Simulation summary

DFT (PBEsol) gives GaB2N2P (space group P3m1) a formation energy of -0.47 eV/atom.
DFT (PBE) gives calcium iridium silicide (CaIrSi3) (space group #107) a formation energy of -0.62 eV/atom.
TPSS predicts that TaTiC (space group P3m1) (remark: doubtful: it includes the strain energy of another functional's geometry) has a formation energy of -0.67 eV/atom.
DFT (PBE) gives intermetallic W2CoNi (space group #47) (remark: doubtful: it includes the strain energy of another functional's geometry) a formation energy of 0.05 eV/atom.
r²SCAN+D3(BJ) gives rock-salt MgS (space group #225) a formation energy of -1.77 eV/atom. As measured, it has a formation enthalpy of -1.793 eV/atom (298.15 K).
DFT (PBE) predicts that intermetallic TiAg3 (space group #123) has a formation energy of 0.04 eV/atom.
DFT-LDA gives tetragonal LaVO4 (space group I41/amd) a formation energy of -3.34 eV/atom.
DFT-LDA gives β-CoGa a formation energy of -0.35 eV/atom. As measured, CoGa (Pm-3m) has a formation enthalpy of -71 kJ/mol, or -0.37 eV/atom (B2).
DFT (PBEsol) gives HfMoN (space group P3m1) a formation energy of -0.89 eV/atom.
r2SCAN meta-GGA predicts that hafnium tantalum carbide (HfTaC2) (space group #129) has a formation energy of -0.95 eV/atom.
DFT (PBEsol) predicts that intermetallic LaSn2Pb (space group #123) has a formation energy of -0.59 eV/atom.
DFT (PBEsol) predicts that strontium rhodium phosphide (SrRh2P2) (space group #139) has a formation energy of -0.99 eV/atom.
WC predicts that MoTaCN (space group #156) (remark: doubtful: it includes the strain energy of another functional's geometry) has a formation energy of -0.72 eV/atom.
r2SCAN meta-GGA gives FeB-type TiB a formation energy of -0.90 eV/atom. Measurements on TiB (Pnma) find a formation enthalpy of -160.2 kJ/mol, or -0.8302 eV/atom (orthorhombic, 298 K).
DFT (PBEsol) gives ordered Na0.25Li0.75H (space group #221) a formation energy of -0.33 eV/atom.
r2SCAN meta-GGA predicts that platinum silicide (Pt2Si3) (space group #164) has a formation energy of -0.31 eV/atom.